Simulation summary

According to VASP (PBEsol with hybrid band edges), a solid solution of 30 mol% MoS2 in WS2, Nb-doped at a level of 10^19.5 cm⁻³, grown under hydrogen (10^−4 bar, 900 °C, anion share 1) and thermally annealed at 550 °C (remark: hydrogen from H2 or its compound with the anion, whichever gives it the lower chemical potential) has a common logarithm of the number of holes per cubic centimeter of 18.29, an acceptor binding energy of 0.184 eV and a chemical-potential supersaturation of -0.496 eV.
At the VASP (PBEsol with hybrid band edges) level, a solid solution of 20 mol% GaAs in GaP, Mg-doped at a level of 10^19.2 cm⁻³, grown under hydrogen (10^−1.5 bar, 725 °C, anion share 0) and thermally annealed at 375 °C shows a common logarithm of the number of holes per cubic centimeter of 17.45, a log10 concentration at the solubility limit (at./cm³) of 17.19 and a chemical-potential supersaturation of 0.372 eV.
At the VASP (PBEsol) level, the 4H polytype of SiC containing 10^20.26 Al dopant atoms/cm³ after 2100 °C growth in a 10^−1 bar hydrogen ambient with anion share 0.5 followed by annealing at 1200 °C (remark: hydrogen from H2 or its compound with the anion, whichever gives it the lower chemical potential) shows a common logarithm of the number of holes per cubic centimeter of 19.93, a log10 of the compensating charge concentration in cm⁻³ of 16.89 and a chemical-potential supersaturation of -0.283 eV.
At the DFT code (r2SCAN) level, a solid solution of 15 mol% ZnSe in ZnS, Na-doped at a level of 10^17 cm⁻³, grown under hydrogen (10^−1 bar, 775 °C, anion share 1) and thermally annealed at 500 °C (remark: hydrogen from H2 or its compound with the anion, whichever gives it the lower chemical potential) shows a common logarithm of the number of holes per cubic centimeter of 16.82 and a chemical-potential supersaturation of -0.150 eV.
At the VASP (PBEsol with hybrid band edges) level, BAs:Be ([Be] = 10^18 cm⁻³, growth temperature 900 °C, anion share 1) shows a common logarithm of the number of holes per cubic centimeter of 17.85 and a chemical-potential supersaturation of -0.574 eV.
At the DFT code (r2SCAN) level, a solid solution of 47 mol% GaAs in InAs, Be-doped at a level of 10^19.2 cm⁻³, grown under hydrogen (10^−1 bar, 500 °C, anion share 0.5) and thermally annealed at 400 °C shows a common logarithm of the number of holes per cubic centimeter of 19.20, a log10 concentration at the solubility limit (at./cm³) of 19.71 and a chemical-potential supersaturation of -0.167 eV.
At the HSE (33% exact exchange) defect energies in mass action level, (Mg, Te) co-doped GaP–45% InP (10^18.85 cm⁻³ Mg, 10^18.8 cm⁻³ Te) annealed at 475 °C after growth at 1000 °C in 10^−1 bar of hydrogen at anion share 0.5 shows a common logarithm of the number of holes per cubic centimeter of 17.87.
At the HSE (33% exact exchange) defect energies in mass action level, GaP:Zn ([Zn] = 10^18.5 cm⁻³, growth temperature 900 °C, anion share 0.5) shows a common logarithm of the number of holes per cubic centimeter of 18.34 and a log10 of the compensating charge concentration in cm⁻³ of 14.8.
At the VASP (PBEsol) level, GaP:Be ([Be] = 10^17.25 cm⁻³, growth temperature 850 °C, anion share 0.35) shows a common logarithm of the number of holes per cubic centimeter of 17.22, a log10 concentration at the solubility limit (at./cm³) of 20.34 and a chemical-potential supersaturation of -1.20 eV.
At the VASP (PBEsol with hybrid band edges) level, GaAs with 40% GaP, doped with 10^18.35 cm⁻³ Be, grown at 1000 °C with anion share 0.25 shows a common logarithm of the number of holes per cubic centimeter of 18.30, a log10 of the compensating charge concentration in cm⁻³ of 14.22 and a chemical-potential supersaturation of -0.760 eV.
According to our DFT code (r2SCAN), silicon–germanium with 10% germanium content, grown at 400 °C and doped with gallium to 10^20 atoms/cm³ has a common logarithm of the number of holes per cubic centimeter of 20.00, an acceptor binding energy of 0.0367 eV and a chemical-potential supersaturation of 0.320 eV.
At the VASP (PBEsol with hybrid band edges) level, lithium-doped CuGaSe2 containing 50 mol% CuInSe2, with a dopant concentration of 10^15 cm⁻³, grown at 350 °C with anion and copper shares of 1 and 1 respectively shows a common logarithm of the number of holes per cubic centimeter of 16.38, a log10 of the compensating charge concentration in cm⁻³ of 19.08 and a chemical-potential supersaturation of -0.825 eV.
According to VASP (PBEsol), (Be, Ag)-codoped CuAlS2 (10^19.58 and 10^20.3 cm⁻³, respectively) grown with copper share 0.95 and anion share 1 at 680 °C has a common logarithm of the number of holes per cubic centimeter of 20.51, a log10 of the compensating charge concentration in cm⁻³ of 16.73 and a chemical-potential supersaturation of -0.191 eV.
According to our DFT code (r2SCAN), Na-doped (10^17.25 cm⁻³) CdTe alloyed with 50% ZnTe and grown at 620 °C with an anion share of 1 has a common logarithm of the number of holes per cubic centimeter of 18.27, an acceptor binding energy of 0.0472 eV, a log10 of the compensating charge concentration in cm⁻³ of 14.2 and a chemical-potential supersaturation of -0.294 eV.
At the VASP (PBEsol with hybrid band edges) level, GaSe, doped with 10^17.6 cm⁻³ N, grown at 900 °C with anion share 1 shows a common logarithm of the number of holes per cubic centimeter of 13.41 and a chemical-potential supersaturation of 0.713 eV.
At the DFT code (r2SCAN) level, SnS:Na ([Na] = 10^19.63 cm⁻³, growth temperature 450 °C, anion share 1) shows a common logarithm of the number of holes per cubic centimeter of 19.99, a log10 of the compensating charge concentration in cm⁻³ of 13.1, a log10 concentration at the solubility limit (at./cm³) of 20.40 and a chemical-potential supersaturation of -0.221 eV.
According to VASP (PBEsol), WS2, doped with 10^20.65 cm⁻³ Ta, grown at 1100 °C with anion share 0.8 has a common logarithm of the number of holes per cubic centimeter of 20.65, a log10 concentration at the solubility limit (at./cm³) of 20.97 and a chemical-potential supersaturation of -0.267 eV.
At the HSE (33% exact exchange) defect energies in mass action level, SnSe:Na ([Na] = 10^18.3 cm⁻³, growth temperature 300 °C, anion share 1) shows a common logarithm of the number of holes per cubic centimeter of 18.34 and a chemical-potential supersaturation of -0.101 eV.
At the VASP (PBEsol) level, GaP doped to 10^18.5 cm⁻³ with carbon and heat-treated at 500 °C following growth at 1000 °C in 10^−2 bar of hydrogen with the anion chemical potential a fraction 0 of the way from the anion-poor to the anion-rich limit shows a common logarithm of the number of holes per cubic centimeter of 18.41, an acceptor binding energy of 0.0392 eV and a chemical-potential supersaturation of 0.523 eV.
According to VASP (PBEsol with hybrid band edges), Ge, doped with 10^18 cm⁻³ Al, grown at 800 °C has a common logarithm of the number of holes per cubic centimeter of 18.00, an acceptor binding energy of 0.00694 eV and a chemical-potential supersaturation of -0.920 eV.
According to VASP (PBEsol), hexagonal 4H-SiC with Al at a doping level of 10^18.3 cm⁻³ (growth conditions: 1700 °C, anion share 1) has a common logarithm of the number of holes per cubic centimeter of 17.67, an acceptor binding energy of 0.160 eV, a log10 of the compensating charge concentration in cm⁻³ of 12.86 and a chemical-potential supersaturation of -1.20 eV.
According to VASP (PBEsol with hybrid band edges), CuI, doped with 10^18.5 cm⁻³ Li, grown at 200 °C with anion share 0.7 has a common logarithm of the number of holes per cubic centimeter of 18.55, an acceptor binding energy of 0.150 eV, a log10 of the compensating charge concentration in cm⁻³ of 16.49 and a chemical-potential supersaturation of -0.250 eV.
According to HSE (33% exact exchange) defect energies in mass action, AlSb, doped with 10^20.15 cm⁻³ Zn, grown at 900 °C with anion share 0.67 has a common logarithm of the number of holes per cubic centimeter of 20.14 and a chemical-potential supersaturation of -0.0873 eV.
According to VASP (PBEsol with hybrid band edges), Mg-doped (10^18 cm⁻³) GaAs alloyed with 42% GaP and grown at 600 °C with an anion share of 0.7 has a common logarithm of the number of holes per cubic centimeter of 17.90, an acceptor binding energy of 0.0282 eV, a log10 of the compensating charge concentration in cm⁻³ of 16.26 and a chemical-potential supersaturation of 0.173 eV.
According to VASP (PBEsol with hybrid band edges), MoS2:Nb ([Nb] = 10^20.51 cm⁻³, growth temperature 1100 °C, anion share 0.7) has a common logarithm of the number of holes per cubic centimeter of 20.51, an acceptor binding energy of 0.177 eV and a chemical-potential supersaturation of 0.0619 eV.
According to VASP (PBEsol with hybrid band edges), indium-doped silicon grown at 1200 °C with a dopant concentration of 10^19.45 cm⁻³ has a common logarithm of the number of holes per cubic centimeter of 18.82, a log10 of the compensating charge concentration in cm⁻³ of 14.34 and a log10 concentration at the solubility limit (at./cm³) of 17.68.
According to VASP (PBEsol with hybrid band edges), ZnTe, doped with 10^18.25 cm⁻³ P, grown at 1000 °C with anion share 0.45 has a common logarithm of the number of holes per cubic centimeter of 18.10, a log10 of the compensating charge concentration in cm⁻³ of 15.36 and a chemical-potential supersaturation of -0.484 eV.
According to VASP (PBEsol), GaSb with 40% AlSb, doped with 10^18.9 cm⁻³ Zn, grown at 520 °C with anion share 0.5 and 10^−3 bar of hydrogen, annealed at 350 °C has a common logarithm of the number of holes per cubic centimeter of 18.90, a log10 of the compensating charge concentration in cm⁻³ of 13.14, a log10 concentration at the solubility limit (at./cm³) of 20.44 and a chemical-potential supersaturation of -0.490 eV.
At the DFT code (r2SCAN) level, Be-doped (10^19.25 cm⁻³) BAs alloyed with 15% BP and grown at 900 °C with an anion share of 0.35 shows a common logarithm of the number of holes per cubic centimeter of 19.25, an acceptor binding energy of 0.0503 eV, a log10 concentration at the solubility limit (at./cm³) of 19.43 and a chemical-potential supersaturation of -0.0853 eV.
At the HSE (33% exact exchange) defect energies with PBEsol corrections in mass action level, Be-doped (10^18.55 cm⁻³) InAs alloyed with 47% GaAs and grown at 750 °C with an anion share of 0.7 shows a common logarithm of the number of holes per cubic centimeter of 18.55.
According to VASP (PBEsol with hybrid band edges), Si, doped with 10^19.23 cm⁻³ B, grown at 1200 °C has a common logarithm of the number of holes per cubic centimeter of 19.23, an acceptor binding energy of 0.0274 eV, a log10 concentration at the solubility limit (at./cm³) of 19.95 and a chemical-potential supersaturation of -0.347 eV.
At the VASP (PBEsol) level, silicon–germanium with 39% germanium content, grown at 450 °C and doped with gallium to 10^19.33 atoms/cm³ shows a common logarithm of the number of holes per cubic centimeter of 19.33, a log10 concentration at the solubility limit (at./cm³) of 19.74 and a chemical-potential supersaturation of -0.0895 eV.